pristine (-111) facet of m-HfO2, C atom (in C3H9OSi; bonded to 3 H and Si; C-Si 1.88 Å) of reacted SiMe3(OH) (split into C3H9OSi (on Hf) and H (on O)), adsorption density 0.76 nm⁻² by r2SCAN+rVV10 (remark: other products may be lower) → distance from C to its nearest bonded H neighbour 1.09 angstrom, max. C-H bond distance 1.10 angstrom, height relative to the topmost heavy atom of the surface before adsorption 1.7 angstrom
EtSH adsorbed on bare monoclinic ZrO2(001), not dissociated, surface concentration 0.93E14 cm-2 by rev-vdW-DF2//r2SCAN+rVV10 (remark: not checked against measurements; the surface is metastable, as it has a lower form; at best metastable, as a reacted form is lower in r2SCAN+rVV10) → adsorption energy E_ads (negative = exothermic) -1.04 eV
F out-diffusion at the Si-terminated hex-MoSi2(10-11) surface, 1.4 × 10¹⁴ F atoms/cm², migration from the most favorable site 2.15–4.3 Å deep to the most favorable one no deeper than 2.15 Å by RPBE on rescaled rev-vdW-DF2 geometries (remark: not checked against measurements; metastable, as a structure with a displaced host atom lies lower; the saddle leads to a state with a displaced host atom; not the effective barrier, as the route passes a lower minimum that would trap the atom) → saddle-point energy relative to the initial site, ZPE not included 0.50 eV
α-Al2O3 (R-3c), F on O's site next to F on O's site, charge +1, spin 1/2, about C2 symmetry, nucleus: O with 4 Al at 1.85 to 2.00 Å, 3.64 Å from the atom with the most spin by r2SCAN on HSE06 geometries (remark: this charge is never the stable one; in a test radical the isotropic part was over 25% off the all-electron value) → isotropic part of the ¹⁷O hyperfine tensor -13.5 MHz, electron–nuclear dipolar coupling constant T for ¹⁷O (A∥ = A_iso + 2T) -1.43 MHz
wurtzite aluminum nitride, O_N-Mg_Al associate, charge +1, spin 1/2, about Cs symmetry, nucleus: Al with 4 N at 1.87 to 1.91 Å, 1.91 Å from the atom with the most spin, mean of 2 alike by HSE06 → ²⁷Al quadrupolar coupling constant 5.70 MHz, asymmetry of the EFG tensor 0.47, atomic spin population (Voronoi partitioning) -0.005 electrons, l = 0 projected spin population in the atom's PAW sphere -0.003 electrons, p contribution to the site's PAW-sphere spin magnetisation -0.005 electrons, d-projected spin magnetization within the atom's PAW sphere 0.004 electrons
reaction ZrCp2Cl2* + H* → ZrCpCl2* + CpH* on Si-terminated ZrSi2(021) (axes c < a < b) by rev-vdW-DF2 (remark: this method puts whole depositions too far uphill) → ΔEr (each adsorbed species calculated separately) -0.89 eV
TS of H3O⁺-assisted aqueous acid hydrolysis of the Mo–O bond in the MoO2(OH)–OMoO2OH cluster model of MoO3, 4 further explicit waters, etchant at 1 mol/L, hydrolysis; at this point: Mo-O breaks by B3LYP-D4/C-PCM → r(Mo–O_leaving) 3.041 angstrom, unsigned wavenumber of the imaginary mode 56 cm-1
gaseous pyridazine by binary-encounter-Bethe (BEB) theory on G0W0 levels//ωB97X-D3(BJ) (remark: this method missed its lab check) → total electron-impact ionization cross section at the peak 12.4 Å²
HCO/Rh(100) adsorption system by rev-vdW-DF2 → d(C_ads–Rh_surf), shortest 2.04 angstrom, d(O_ads–Rh_surf), shortest 2.13 angstrom, C–H bond length in the adsorbate 1.11 angstrom, C–O bond length in the adsorbate 1.35 angstrom
bare Ru(0001), band of the antisymmetric C-H stretch of CH3 bonded to three Ru (2 modes per cell) at the reacting site after the step SiMe3* → SiMe2* + Me* (earlier: SiMe3(NMe2) dissociates at its bond to NMe2), 1.0 nm² cell by PBEsol (remark: not checked against measurements; the product may have lower forms) → IR intensity per cell from the dynamic dipole normal to the surface 0.2 km/mol
initially unpassivated tantalum (110) surface with oxygen adsorbed to an areal density of 19.6 atoms/nm², reaction H2O(g) → O(surface) + H2(g), 0.92 nm² slab cell by r2SCAN+rVV10 (remark: this method missed its lab check; a rebuilt layer, which a real surface needn't reach) → mean reaction energy between zero coverage and this coverage -2.41 eV
α-cristobalite SiO2(101) surface with 4.9 single silanol groups/nm², reaction B-O-H* + InMe3 → B-O-InMe2* + CH4 (next cycle's ligand exchange; following O-H* + BCl3 → O-BCl2* + HCl and then O-BCl2* + H2O → O-BCl(OH)* + HCl and then O-BCl(OH)* + H2O → O-B(OH)2* + HCl; the grafted B is bonded to one O of the surface), A_cell = 1.63 nm² by r2SCAN+rVV10 (remark: this method missed its lab check on barriers) → ΔE‡ relative to the adsorbed reactants 0.66 eV, saddle-point energy relative to the reactant asymptote -0.21 eV, overall activation energy (maximum energy increase from any state to any later state, including desorption) 0.66 eV
corundum-type gallium(III) oxide, As_O, charge state -1 by PBEsol (partly with r2SCAN force constants) + T-matrix (remark: not checked against measurements; the defect's scattering is probably a little low; a charged defect's resonance can depend on the cell's size) → lowest frequency of resonant phonon scattering, identified from phase shifts, sharp or broad 1.9 THz
rhombohedral bismuth(III) selenide (No. 166), As_Se, Wyckoff position 6c, coordinated by 3 Bi at an average distance of 2.85 Å by r2SCAN+rVV10 → nearest-neighbour As–Se distance, charge state +5 2.40 angstrom, distance of the As atom from the lattice site, charge +5 1.62 angstrom
low-density non-crystalline InGaZnO4 (mass density 4.75 g/cm³), nearest metal to an H on metal at an O vacancy holding one H (charge -1; with two electrons trapped on metals) by HSE06 on r2SCAN geometries (remark: such values missed their lab check; a learned potential made the glass; some sites may ionize in a larger cell; most sites are probably less stable than at charge +1) → absolute ⁶⁷Zn C_Q (mean of 5 sites where that metal is Zn) 31.9 MHz, ⁶⁷Zn NMR quadrupolar coupling magnitude abs(C_Q), lowest of 5 Zn sites 18.7 MHz, largest absolute ⁶⁷Zn quadrupole coupling constant C_Q among 5 sites occupied by Zn 52.3 MHz, 1σ width of the distribution of zinc-67 quadrupolar coupling (C_Q) magnitudes over 5 Zn sites 13.4 MHz
amorphous indium-zinc oxide (5:1 In:Zn), In atom (bonded to 6 O; 3.99 Å from the defect) at an O vacancy (charge +2; the missing O was bonded to 3 In and 1 Zn; nearest metals Zn at 2.1 Å, In at 2.4 Å, In at 2.5 Å, In at 2.6 Å and In at 3.1 Å) by r2SCAN (remark: such values missed their lab check, which had only other elements; a learned potential made the glass) → C_Q(¹¹⁵In) 233 MHz, asymmetry ηQ of the quadrupole coupling tensor 0.79
In-Ga-Zn oxide (amorphous, 1:1:4 metal atomic ratio), metal atom (of those within 4 Å) whose 1s level changes most at an O vacancy (charge +2) by LAK ΔSCF on r2SCAN geometries (remark: not checked against measurements; a learned potential made the glass; some sites include a lasting rearrangement of the glass) → 1-standard-deviation spread of the In 3d XPS chemical shift over the 6 sites at which that atom is indium 0.14 eV, 1-standard-deviation spread of the Zn 2p XPS chemical shift over the 17 sites at which that atom is zinc 0.27 eV
B3-type ZnO:Ga with cation-site occupancies of 12.5% Ga and 6.25% compensating vacancies, no applied stress, one SQS realization with cell contents Zn39Ga6O48 by r2SCAN+rVV10 → mean net Bader charge of Zn 1.29 e, mean net Bader charge of Ga 1.91 e, mean net Bader charge of O -1.28 e
clean RuO2(110) surface, ordered monolayer of the carboxylic acid C5H10O2 (R-COOH → RCOO* + H*, R = butyl, H* on a surface anion), 5.1 × 10¹⁴ molecules/cm², 2 per cell by r2SCAN+rVV10 on rev-vdW-DF2 geometries (remark: not checked against measurements; r2SCAN+rVV10's magnetism here may be an artefact; not every molecule is bonded to the surface; protons moved, so the layer isn't quite the equation's product; without spin, though the layer may be magnetic) → ΔE_rxn per molecule (vs uncoated surface + gas, negative if favourable) -2.19 eV
hydroxyl-terminated hexagonal La2O3(0001) with a surface OH density of 10.0 nm⁻², surface O atom (bonded to 3 La, and to Al of the adsorbate; 0.7 Å below the adsorbate-free surface's top heavy atom) beside the adsorbed product of the step O-H* + AlMe2(OiPr) → O-AlMe(OiPr)* + CH4, adsorption density 0.83 nm⁻² by r2SCAN+rVV10 (remark: one of several forms of this termination; the surface is metastable, as it has a lower form; the product may have lower forms) → distance from O to its nearest bonded La neighbour 2.46 angstrom, max. O-La bond distance 2.61 angstrom, O(surface)-Al(adsorbate) bond distance 1.76 angstrom
bare Co(0001), C atom (bonded to H, 2 C and Ru; one of 5 alike) of intact adsorbed RuCp2, coverage 1.19 per nm² by RPBE ΔSCF on r2SCAN+rVV10 geometries (remark: not checked against measurements; partly dissociated, with a bond stretched by over 18%; at best metastable, as a reacted form is lower) → EB(C 1s) + Φ(adsorbate-free surface) − EB(C 1s, C bonded to H, 2 C and Ru in RuCp2 gas) -0.57 eV
CuAu-I ordered InGaAs2 (No. 115), H_i-Sn_In associate, In and Ga in alternate (001) planes (the real alloy is mostly random), charge 0, Cs symmetry, local vibrational mode: the 2nd highest of 3, a bend or wag of H across its bond to Sn by r2SCAN → change in harmonic wavenumber upon deuteration at the defect's H site -216.3 cm-1, ratio of harmonic wavenumbers before and after replacing the H atom in the defect with deuterium 1.407
amorphous gallium-zinc oxide (1:1 Ga:Zn), Zn atom (bonded to 4 O; 3.83 Å from the defect) at an O vacancy (charge 0; the missing O was bonded to 1 Ga and 3 Zn; nearest metals Zn at 1.4 Å, Zn at 1.8 Å, Zn at 2.1 Å, Ga at 2.2 Å and Ga at 3.5 Å) by LAK on r2SCAN geometries (remark: such values missed their lab check; a learned potential made the glass) → zinc-67 quadrupolar coupling C_Q -24.3 MHz
Si28B6P4O75 model of BPSG with three B and two P for every 14 Si, reaction P-O + CH3OH → P-OCH3 + H-O of one molecule with one P-O bond, at one 1.58 Å bond chosen for a low-energy saddle point, where the P under attack has 4 O neighbours and the leaving O has 1 P and 1 Si, its other bond lying at 137° to this one by r2SCAN on r2SCAN+rVV10 geometries (remark: not checked against measurements; the glass is a bond-switching model) → energy of the pre-reaction complex relative to the gas-phase molecule and the bare glass -0.31 eV
near-interface V_O–H complex for SiO2 on Si0.75Ge0.25(001) pseudomorphically strained to Si, 5.6 Å from interface 1 on the amorphous SiO2 side by HSE06 (remark: one site in one model) → net spin moment, q = -1 0.00 μ_B, nearest-neighbour distance of the H atom (H–Si), q = -1 1.453 angstrom, IAO atomic charge of H for the defect in charge state -1 -0.14 e
the reaction Nb(CH3)3Cl2* → Nb(CH3)3Cl* + Cl* on Si-terminated NbSi2(10-12) precovered with 6.5 CH3 per nm², 1.53 nm² cell by RPBE//rev-vdW-DF2 (remark: the barrier may be far too high, as the path may not begin at the reactant's lowest pose; the surface itself rearranges; the layer rearranges into a higher form than its reference, and a lower one may exist; may include a further rebuilding of the surface; no saddle was found on the path) → maximum energy along the proposed reaction path, relative to the gas-phase reactant 4.20 eV
Nb segregant at the Ti-terminated Cu(111)/TiN(111) coincidence interface, area per solute 0.66 nm², supercell with 4:3 surface cells, rotation angle 30°, in-plane strains in TiN of -2.4% and -2.4% by r2SCAN (remark: not checked against measurements; an idealized interface, with no sites tried inside the TiN; the conductor would break within itself first) → ΔE_seg^s, bulk Cu substitutional site → TiN fracture surface (negative if segregation is favored) 0.09 eV
In-Ga-Zn oxide (amorphous, 4:1:1 metal atomic ratio), In atom (bonded to 6 O at 2.08 to 2.31 Å), defect-free, melt-quenched sample 7 by LAK on r2SCAN geometries (remark: such values missed their lab check, which had only other elements; a learned potential made the glass) → C_Q(¹¹⁵In) -222 MHz
oxidation of the Si-Si bond of SiH-Si by H2O2 with NH3 in water, at a corner of a ten-atom silicon cage capped with H as on a (111) face (cluster model), 3 additional explicit water molecules, 1 M preassociated etchant, stepwise oxidation by B3LYP-D4/C-PCM (remark: this method missed its lab check) → free energy rise between the two structures that determine the ωB97M-V barrier (25 °C) 86.4 kJ/mol
CH3C(CH2)(CH3)N adsorbed on Mo(110) with an B precoverage of 23.2 nm⁻², slab cell with a surface area of 1.12 nm² by r2SCAN+rVV10//rev-vdW-DF2 (remark: the same calculation in rev-vdW-DF2 missed its lab check on clean surfaces) → ΔE_form with CH4, NH3 and H2 gases as the energy reference 2.02 eV, adsorption energy relative to that on the clean surface (positive = destabilized) 0.64 eV
the aqueous equilibrium [La(HO2)2(H2O)5]⁺ ⇌ [La(HO2)2(OH)(H2O)3] + H2O + H⁺, ligand, in any protonation state: peroxide by LC-ωPBE-D3(BJ)/SMD//B3LYP-D4 with no outer waters and a literature proton hydration energy (remark: the same calculation in ωB97M-V/SMD missed its lab check; the method's mean absolute error on like measurements is 4.1 log units) → −log Ka at 25 °C 14.7
CH2CCH* → CH2C* + CH* on Pt(111) by optB88-vdW//rev-vdW-DF2 (remark: the same calculation in rev-vdW-DF2 missed its lab check; the barrier may be far too high, as the top wasn't joined to the reactant; no saddle, as the path falls straight to the products) → E_max(proposed path) − E(adsorbed reactant) 1.13 eV